DFT results

Silicon at an interstitial site in Sc₂O₃ (R-3c) was studied in DFT-r2SCAN, where its volume change on inserting one Si atom equals 18.2 Å3 and its change in total magnetic moment of the cell on adding one Si atom equals 1.26 μ_B.
Within DFT-r2SCAN, silicon at an interstitial site in Y₄C₇ (P2₁/c) is found to have a volume change on inserting one Si atom of 11.5 Å3 and a change in total magnetic moment of the cell on adding one Si atom of 0.00 μ_B.